DFT results

Br-terminated Si(001)-(2×1) except at the reaction site, reaction SiH2Cl2(g) → SiH2Cl* + Cl* (dissociative adsorption) at the two atoms of one dimer (bare Si and bare Si), 2.36 nm² simulation cell by HSE06-D3(BJ)//r2SCAN+rVV10 with a CCSD(T) cluster correction (remark: r2SCAN+rVV10 missed its lab check on barriers) => activation barrier (from the adsorbed state) 0.26 eV, transition-state energy (relative to the separated reactants) -0.44 eV, reverse barrier 1.81 eV, overall barrier (largest rise from any state to a later one) 0.26 eV
unsupported (101) nanosheet comprising 8 cationic layers of orthorhombic Pca21-HfO2, c as polar axis, peroxo groups on both surfaces from 3 additional O per 36 Å² on each by r2SCAN+rVV10 (remark: not checked against measurements; includes the effect of the field from its faces' net charge; it may have no barrier to the lower form; only metastable) => excess stress per face along the cell's 5.01 Å edge (positive if tensile) -1.45 N/m, excess stress per face perpendicular to the cell's 5.01 Å edge (positive if tensile) 1.30 N/m, magnitude of the shear excess stress per face along the cell's 5.01 Å edge 0.39 N/m
CHC(O)CF(O)O* dissociation into CHCO* and OCFO* on Cu(111) by r2SCAN+rVV10//rev-vdW-DF2 (remark: not checked against measurements) => reaction energy (each species adsorbed separately) -1.42 eV
reaction O2* → 2 O* on Al-terminated RuAl(100) precovered with 16.7 O per nm², periodic surface cell of 1.07 square nanometres by rev-vdW-DF2 (remark: this method missed its lab check on clean surfaces' barriers; the layer has a lower arrangement that the search missed; the barrier may be too high, as the path starts above the reactants' lowest state; the surface itself rearranges; counts from the reactant's rearranged layer; the top may be too high, as its layer is in a higher form than the reactant's; no saddle was found on the path; the clean surface's value is doubtful) => energy of the proposed path's top less that on the clean surface, both relative to the gas 1.02 eV
magnesium- and titanium-codoped wurtzite AlN, with 16.7% and 16.7% of cation sites occupied, respectively, zero stress, single Al32Mg8Ti8N48 SQS, monodomain state by LDA (remark: the same calculation in r2SCAN+rVV10 missed its lab check) => piezoelectric constant d33 14.3 pm/V, piezoelectric constant d31 -5.3 pm/V, piezoelectric constant d15 -2.8 pm/V, piezoelectric constant d33,f of a clamped film (along c) 8.74 pm/V
clean ruthenium (0001) surface, (ethylcyclopentadienyl)(pyrrolyl)ruthenium adsorbed on a full inhibitor layer of aniline (bound by aniline → C6H6N* + ½ H2; 1.9 per nm²), less one molecule per cell,, 1.57 nm² periodic slab model by optB88-vdW//r2SCAN+rVV10 (remark: not checked against measurements) => molecular adsorption energy (negative if bound) -3.26 eV
CH3OH* dissociation into CH3* and OH* on Mo(110) by harmonic transition-state theory on RPBE//rev-vdW-DF2 (remark: a lower path, on which other bonds change too, may exist) => log10 of the forward rate constant in s⁻¹ (200 °C) 1.1, log10 of the forward rate constant in s⁻¹ (300 °C) 3.3, log10 of the forward rate constant in s⁻¹ (400 °C) 4.8, log10 of the backward rate constant in s⁻¹ (300 °C, per site at unit coverages) -10.4, log10 of the reaction probability per collision from the gas (300 °C) -10.8
gas-phase oxidative-addition pathway from RuH2(PF3)3 + H2 to RuH4(PF3)3 by PW6B95-D3(BJ)//ωB97X-D3(BJ) (remark: the same calculation in ωB97M-V missed its lab check on activation energies) => transition-state enthalpy at 298 K (relative to the separated reactants, singlet path, step 2 of 2) -44.7 kJ/mol
a-InGaZnO4 (cooling rate 270 K/ps), O atom (bonded to 2 Ga and 1 Zn; 2.85 Å from the defect) at an O vacancy (charge +2; the missing O was bonded to 1 Ga and 2 Zn; nearest metals Ga at 2.0 Å, Ga at 3.0 Å, Zn at 3.0 Å, Zn at 3.0 Å and Ga at 3.1 Å) by HSE06 on r2SCAN geometries (remark: such values missed their lab check; a learned potential made the glass; includes a lasting rearrangement of the glass) => quadrupole coupling C_Q of ¹⁷O 5.43 MHz
N(CH3)2* on Ni/Si-terminated NiSi(111), periodic surface cell of 1.16 square nanometres by r2SCAN+rVV10//rev-vdW-DF2 (remark: not checked against measurements; the surface itself rearranges; a forced packing, past saturation) => mean formation energy per adsorbate (6.0 per nm², against CH4(g), NH3(g) and H2(g)) 1.71 eV, mean formation energy per adsorbate (6.9 per nm², against CH4(g), NH3(g) and H2(g)) 2.18 eV
H-loss channel forming CF3CHCF3⁻ in DEA to gaseous CF3CH2CF3, parent molecule: 1,1,1,3,3,3-hexafluoropropane by B2GP-PLYP-D3(BJ)//ωB97X-D3(BJ) (remark: not checked against measurements) => thermochemical threshold energy at 0 K 1.85 eV
pristine NiAl(110), recoil ejection of Al from the surface, kick along the outward normal to the Al atom, which has 6 Al-Ni and 4 Al-Al bonds to the surface and is outermost, 0.92 nm² cell at 0 K by r2SCAN molecular dynamics (remark: not checked against measurements) => threshold recoil energy 6.42 eV, ratio of the threshold recoil energy to the frozen-atom removal energy 1.02